Simulation summary

Q: What does RPBE//rev-vdW-DF2 give for the surface reaction RhCl(PF₃)₂_ads → Rh(PF₃)₂_ads + Cl_ads on Rh(211) with 7.3 × 10¹⁴ cm⁻² of preadsorbed CO (periodic surface cell of 1.78 square nanometres) (remark: it may split as it lands)?
A: The E<sub>a</sub> from the adsorbed reactant is 0.04 eV.